Within CCSD(T)//ωB97X-D3(BJ), the gas-phase dissociative electron attachment e⁻ + Se(NH2)(OtBu) → Se(OtBu)⁻ + NH2 (remark: not checked against measurements) is found to have a 0 K thermochemical threshold energy of 0.73 eV.
Interstitial Ag in ferroelectric lithium metaniobate (in the growth that favours it most, with chemical potentials relative to the elements of 0 eV for Ag) was studied in r2SCAN with HSE06 band edges (remark: a lower state may be missing; the guest may have taken a host atom's site; not checked against measurements), where its ΔEf(q = +3) with the Fermi energy at the VBM equals -4.42 eV, its ΔEf(q = +2) with the Fermi energy at the VBM equals -2.67 eV, its ΔEf(q = +1) with the Fermi energy at the VBM equals -0.73 eV and its defect formation energy at mid-gap equals 1.78 eV.
Within r2SCAN+rVV10, Ga-substituted Pbca Hf0.25Zr0.75O2 (antipolar orthorhombic), Ga/(all cations) = 12.5%, compensating O vacancy site fraction = 3.12% (stress-free, one quasi-random Zr21Hf7Ga4O62 cell) is found to have an effective coordination number of gallium of 5.0, an average first-shell bond length of Ga of 1.969 Å, an effective coordination number of zirconium of 6.7, an average first-shell bond length of Zr of 2.145 Å, an effective coordination number of hafnium of 6.6 and an average first-shell bond length of Hf of 2.117 Å.
An O atom (neighbours Ga at 1.87 Å (which has 4 O), Ga at 1.88 Å (4 O), Zn at 1.93 Å (4 O); 2.53 Å from the defect) at an O vacancy (charge 0; the missing O was bonded to 2 Ga and 1 Zn; nearest metals Ga at 1.6 Å, Ga at 1.6 Å, Zn at 2.3 Å, Ga at 2.9 Å and Ga at 3.2 Å) in amorphous Ga-Zn oxide (Ga:Zn = 5:1) was studied in DFT-r2SCAN (remark: such values missed their lab check; a learned potential made the glass), where its ¹⁷O quadrupole coupling constant (C_Q) equals 5.67 MHz and its EFG asymmetry parameter η equals 0.37.
Be on Ga's site next to F on O's site in beta-Ga2O3 in C2/m (charge +1, spin 1/2, on the Ga site with 4 O at a mean 1.84 Å and the O site with 3 Ga at a mean 1.91 Å, about C1 symmetry, nucleus: F with 1 Be at 1.71 Å, part of the defect, 2.63 Å from the atom with the most spin) was studied in PBEsol on HSE06 geometries, where its spin density integrated over the atom's Voronoi cell equals 0.007 electrons.
Within DFT-HSE06, interstitial N in gallium monoarsenide (net spin 0 μB at charge +1 and 1 μB at charge 0, in a metastable form at charge +1) (remark: such values missed their lab check) is found to have a PL FWHM (0 K, electron capture, initial charge +1) of 0.12 eV.
A Zn atom (bonded to 4 O; 2.57 Å from the defect) at interstitial H (charge +1; as a hydroxyl; nearest metals Zn at 2.4 Å, Zn at 2.6 Å, Zn at 2.6 Å, Zn at 2.8 Å and Zn at 2.9 Å) in a-InZnO (In:Zn = 1:5) was studied in DFT-r2SCAN (remark: such values missed their lab check; a learned potential made the glass; includes a lasting rearrangement of the glass), where its C_Q (e²qQ/h) of ⁶⁷Zn equals -8.6 MHz and its EFG asymmetry parameter η equals 0.87.
Cleavage along a (111) plane doped with Re at Ir sites in iridium in Fm-3m (3.91 Re per nm² or 1 per 4 primitive cells of the plane, neutral cell, cut between atomic planes 2.22 Å apart) was studied in r2SCAN+rVV10 on r2SCAN geometries (remark: the same calculation in r2SCAN missed its lab check), where its change in relaxed work of separation per Re atom (bulk-to-surface segregation energy, negative if embrittling) equals 0.38 eV and its relative change in relaxed W_sep vs. the pure crystal equals 4.0 %.